Calculations on OH⁻-induced Si–N bond scission at the SiF₂-NH unit of the silicon nitride model ring SiF₂NH(SiH₂NH) in water (3 additional explicit water molecules, 1 M etchant, associative mechanism) with B3LYP-D4/C-PCM (remark: this method missed its lab check; ωB97M-V's Si-N barriers are far below those from measured etch rates) yield a rise in G at 25 °C evaluated between the same two points as the ωB97M-V barrier of 36.3 kJ mol⁻¹.
With B3LYP-D4/C-PCM, we obtain for Si–N bond cleavage in SiF₃-N(SiH₃)₂ (silicon nitride cluster model) via acid hydrolysis with aqueous H₃O⁺ (no added explicit water, 1 mol L⁻¹ etchant, associative reaction path) (remark: this method missed its lab check; with so few waters the barrier may be far off; ωB97M-V's Si-N barriers are far below those from measured etch rates) a rise in G at 25 °C evaluated between the same two points as the ωB97M-V barrier of 110.2 kJ mol⁻¹.